## tetragonal BaIn₄Sn₂ (space group P4₂/mnm, no. 136)
r²SCAN results
barium 5d density of states at the Fermi energy per eV per barium atom: 0.29
indium 5s density of states at the Fermi energy per eV per indium atom: 0.12
indium 5p density of states at the Fermi energy per eV per indium atom: 0.22
tin 5s density of states at the Fermi energy per eV per tin atom: 0.081
tin 5p density of states at the Fermi energy per eV per tin atom: 0.27